Calculated properties

With a mean-field microkinetic model on rev-vdW-DF2 (worse than guessing on published processes), we obtain for two-step thermal ALD of TiSi2 on Si/Ti-terminated C54-TiSi2(131) (axes a < b < c) (Ti(N(CH3)2)4 pulse, then SiH3N(CH3)2 pulse) (doses: 10 Pa for 2 s then 100 Pa for 10 s, with 5 s purges) (remark: this model missed its lab check; the model has no sink for the precursor's carbon, so any that stays limits growth; saturation is unsure, as dense layers rebuild the surface; no growth of TiSi2, with solid C favoured; that may be false, as this functional puts deposition too far uphill) a net Si growth per cycle at 400 °C of 0.00 atoms/nm² and a net Ti growth per cycle at 400 °C of 0.00 atoms/nm².
With a mean-field microkinetic model on rev-vdW-DF2 (worse than guessing on published processes), we obtain for thermal ALD of WSi2 on Si-terminated tetragonal WSi2(112) from W(C6H6)2, then SiH2Cl2 (doses: 10 Pa for 2 s then 100 Pa for 10 s, with 5 s purges) (remark: this model missed its lab check; the model has no sink for the precursor's carbon, so any that stays limits growth; some by-products' volatility is assumed; saturation is unsure, as dense layers rebuild the surface; no growth of WSi2; that may be false, as this functional puts deposition too far uphill; the lack of growth may be false, as a ligand can't leave in the model) a net Si growth per cycle at 100 °C of 0.00 atoms/nm² and a net W growth per cycle at 100 °C of 0.00 atoms/nm².
With a mean-field microkinetic model on RPBE//rev-vdW-DF2 (worse than guessing on published processes), we obtain for thermal ALD of ZrSi2 on Si-terminated ZrSi2(021) (axes c < a < b) from Zr(CH3)2Cp2, then Si2H6 (doses: 10 Pa for 2 s then 100 Pa for 10 s, with 5 s purges) (remark: this model missed its lab check; the model has no sink for the precursor's carbon, so any that stays limits growth; no growth of ZrSi2; that may be false, as this functional puts deposition too far uphill) a net Si growth per cycle at 100 °C of 0.00 atoms/nm², a net Zr growth per cycle at 100 °C of 0.00 atoms/nm², a net Si growth per cycle at 200 °C of 0.00 atoms/nm², a net Zr growth per cycle at 200 °C of 0.00 atoms/nm², a net Si growth per cycle at 300 °C of 0.00 atoms/nm² and a net Zr growth per cycle at 300 °C of 0.00 atoms/nm².